Computed values

Calculations on cubic Sn₃SiC₄ (space group P4̄3m, #215) (+1.6% biaxial (001) strain at constant perpendicular cell length) with HSE06@PBE yield a calculated lowest direct bandgap of 2.318 eV.

Calculations on ZnGaS2Cl (space group P2/m) (at 4.5 GPa) with HSE06 yield a calculated VBM–CBM gap of 1.9 eV.

Calculations on antiperovskite MgCNi₃ with LDA yield a ΔH_f of -0.2 eV per atom.

With PBE, we obtain for tetragonal Pt₄CuAl₁₀ (space group I4/mmm, #139) a near-Fermi-level density of states (DOS, window half-width ≈ 0.4 eV) of 0.367 states/eV per atom.